Q: What does hybrid DFT (HSE06) give for LaYO<sub>2</sub>(O<sub>2</sub>) [P2<sub>1</sub>/m, No. 11]?
A: The theoretical E<sub>g</sub> is 4.24 eV.

Q: What does the study of adsorption in HSE06 (starting from r2SCAN's structures) give for the (110) surface of CaRu4B4 [P42/n]?
A: The HSE06 ΔE<sub>ads</sub>(H) is -0.905 eV.

Q: What does r2SCAN+rVV10 give for a (10-1)-oriented In<sub>3</sub>Te<sub>2</sub>Se<sub>2</sub> surface [C2/m, No. 12]?
A: The specific surface energy is 0.36 J/m2.

Q: What does hybrid DFT (HSE06) give for La<sub>7</sub>Y<sub>24</sub>GaO<sub>48</sub> [R-3, No. 148]?
A: The theoretical E<sub>g</sub> is 5.15 eV.

Task: estimate the DFT (r2SCAN) result for Bi<sub>4</sub>Ta<sub>2</sub>O<sub>11</sub> [P-1, No. 2].
Answer: theoretical E<sub>g</sub> 3.29 eV

Task: estimate the DFT (r2SCAN) result for Mg2GaSbO6 [R3].
Answer: crystal density 5.38 g/cm^3, ΔE vs. competing phases 28 meV/atom and E<sub>coh</sub> per atom 4.87 eV/atom

Q: What does DD-r2SCANH give for 2H-SiC [P6<sub>3</sub>mc, No. 186]?
A: The energy by which the lowest direct gap exceeds the band gap with the DD-r2SCANH functional is 1.94 eV.

Task: estimate the r2SCAN+rVV10 result for LiAlSe2 [Pna21].
Answer: atomic volume 23.0 Å³/atom